DFT results

rhombohedral Ba<sub>4</sub>O<sub>3</sub>(0001) in #166, outermost layer Ba, subsurface O by r2SCAN+rVV10 => surface energy 0.56 J/m2
orthorhombic Ca<sub>2</sub>SbF(010) in #64, outermost layer F, subsurface Ca by r2SCAN+rVV10 => surface energy 0.33 J/m2
orthorhombic Ga<sub>2</sub>Ta(110) in #63, outermost layer Ga, subsurface Ga and Ta by r²SCAN => surface energy 1.99 J/m2
rhombohedral Zr<sub>7</sub>Ca<sub>2</sub>O<sub>16</sub>(01-12) in #148, outermost layer O, subsurface O, O, Zr and Ca by r²SCAN => surface energy 1.60 J/m2